Calculated properties

HSEsol gives Cu₂MgSe₂ (P4̄m2) (+1% strain along [100], no Poisson relaxation) (remark: doubtful: the step to a band edge, which was taken from another method's bands, may not hold here) a computed band gap of 0.4 eV. DFT (LDA) predicts that SnCaCl₄ (P4/nmm) has a conduction-band effective mass of 0.60 m₀.